Computed values

Compound; Symmetry; Case; Method; Remark; Result; expt.
monoclinic In₃Ir₂Y₂; #12; -; r2SCAN meta-GGA; -; "field gradient Vzz (Ir) 12.3 ×10²¹ V/m²; field gradient's asymmetry (Ir) 0.34; quadrupole coupling size (Ir) 242 MHz; highest NQR line (Ir) 123 MHz"; -
tetragonal CdGeN₂ (cadmium germanium nitride); #122; -; GW (G0W0@r2SCAN); -; "theoretical least direct gap 2.17 eV; theoretical band gap with spin-orbit coupling 2.17 eV; theoretical least direct gap with spin-orbit coupling 2.17 eV"; -
orthorhombic Ni₃Pt; #65; -; r2SCAN meta-GGA; -; "field gradient Vzz (Pt) 3.10 ×10²¹ V/m²; field gradient's asymmetry (Pt) 0.29"; -
tetragonal Ru₂ZnZr; #123; -; r2SCAN with spin–orbit coupling; -; "orbital moments (spins along c, Zr) -0.002 μB; orbital moments (spins along c, Ru) 0.024 μB; orbital moments (spins along a, Zr) -0.003 μB; orbital moments (spins along a, Ru) 0.035 μB"; -
Y2Ni3AuSn4; P-4m2; 197Au Mössbauer spectrum; r2SCAN meta-GGA; -; "quadrupole splitting (Au) -0.39 mm/s; field gradient Vzz (Au) -3.67 ×10²¹ V/m²; field gradient's asymmetry (Au) 0.00"; -
SiGe(100) contacted by MoN; -; -; r2SCAN meta-GGA; -; interface energy 0.07 J/m²; -
monoclinic AuCaInMg; #12; Mössbauer hyperfine parameters of 197Au; r2SCAN meta-GGA; -; "quadrupole splitting (Au) 1.47 mm/s; field gradient Vzz (Au) 13.8 ×10²¹ V/m²; field gradient's asymmetry (Au) 0.15"; -
ilmenite-type magnesium metasilicate; -; Al incorporated on the Si sublattice, in the growth environment that most promotes this defect; r2SCAN with HSE06 band edges; further charges may be stable; formation energy with Fermi level at valence band top (charge +1) 2.30 eV; -
Ni3Au2Al2; R-3m; -; r2SCAN meta-GGA; -; "field gradient Vzz (Au) -10.9 ×10²¹ V/m²; field gradient's asymmetry (Au) 0.00; quadrupole coupling size (Au) 144 MHz; highest NQR line (Au) 72.0 MHz"; -
monoclinic CoIr₂Te₆; #12; Mössbauer hyperfine parameters of 193Ir; r2SCAN meta-GGA; -; "quadrupole splitting (Ir) 1.66 mm/s; field gradient Vzz (Ir) 9.41 ×10²¹ V/m²; field gradient's asymmetry (Ir) 0.97"; -
amorphous As13Te66Se21; -; -; r2SCAN meta-GGA; -; static dielectric constant 21.323; -
zinc-blende BePo; F-43m; -; r2SCAN meta-GGA; -; "powder d 4.30 pm/V; largest d with pump and harmonic polarised alike 5.88 pm/V; Miller ratio 0.011 pm/V"; -
orthorhombic Cl₅Cs₂HgNa; #36; -; r2SCAN+rVV10; -; "field gradient Vzz (Hg) -24.9 ×10²¹ V/m²; field gradient's asymmetry (Hg) 0.61"; -
rhombohedral Fe₈SnZr₃; #160; -; r2SCAN with spin–orbit coupling; -; orbital moments (spins along a, Sn) 0.007 μB; -
ilmenite-type calcium stannate; -; N incorporated on the O sublattice; HSE06 hybrid DFT; -; "transition level above valence band (0/-1) 2.75 eV; transition level below conduction band (0/-1) 2.04 eV"; -
tetragonal Cu₂Sb (dicopper antimonide); #129; -; optB86b-vdW; -; formation energy 0.0 eV per atom; formation enthalpy = -12.6 kJ/mol (γ)